| crystal | symmetry | theory | result |
|---|---|---|---|
| Cr4Rh7Pt | P-1 | DFT-r2SCAN | max. atomic-sphere spin moment ms 2.81 μB |
| Ba₂CaCu₃O₆ | P4/mmm | r2SCAN+U | max. atomic-sphere spin moment ms 0.45 μB |
| Ta7Mn6 | R-3m | DFT-r2SCAN | max. atomic-sphere spin moment ms 2.55 μB; ΔE (lowest non-altermagnetic order minus lowest altermagnetic order) -58 meV per magnetic atom |
| Mg₂Mn(PO₄)₂ | P2₁/c | r2SCAN+U | max. atomic-sphere spin moment ms 4.26 μB; mean spin splitting ⟨ΔEs⟩ of the filled bands (topmost 1 eV) 0.006 eV; splitting between spin-up and spin-down bands averaged over the bottom 1 eV of empty states 0.014 eV; ΔE (lowest non-altermagnetic order minus lowest altermagnetic order) 0.3 meV per magnetic atom |
| potassium lead copper hexanitrite | Fmmm | r2SCAN+U | max. atomic-sphere spin moment ms 0.55 μB |
| CsAlVO(PO₄)₂·H₂O | P2₁/c | r2SCAN+U | max. atomic-sphere spin moment ms 0.72 μB; ΔE (lowest non-altermagnetic order minus lowest altermagnetic order) -0.3 meV per magnetic atom |
| Ta₂Fe₃Ru | P6₃/mmc | DFT-r2SCAN | max. atomic-sphere spin moment ms 2.52 μB; ΔE (lowest non-altermagnetic order minus lowest altermagnetic order) -164 meV per magnetic atom |
| tongbaite (trichromium dicarbide) | - | DFT-r2SCAN | max. atomic-sphere spin moment ms 1.64 μB |
| BiNi₂BP₂O₁₀ | P2₁/m | r2SCAN+U | max. atomic-sphere spin moment ms 1.73 μB; ΔE (lowest non-altermagnetic order minus lowest altermagnetic order) -2.8 meV per magnetic atom |
| CmSb₃S₆ | P2₁/m | r2SCAN+rVV10 | max. atomic-sphere spin moment ms 6.73 μB |
| Zr3Fe7ZnAl | R3m | DFT-r2SCAN | max. atomic-sphere spin moment ms 2.42 μB |
| Li₃Sr₂USe₆ | C2/m | r2SCAN+rVV10 | max. atomic-sphere spin moment ms 1.35 μB |
| Mn₄AuZnN₂ | Amm2 | DFT-r2SCAN | max. atomic-sphere spin moment ms 3.33 μB; ΔE (lowest non-altermagnetic order minus lowest altermagnetic order) -188 meV per magnetic atom |
| AgMnP2S6 | C2 | r2SCAN+rVV10 | max. atomic-sphere spin moment ms 3.85 μB |
| CsCr₃V₂Se₈ | C2/m | DFT-r2SCAN | max. atomic-sphere spin moment ms 2.93 μB |
| K2Ag2PuS4 | C2/m | DFT-r2SCAN | max. atomic-sphere spin moment ms 4.17 μB |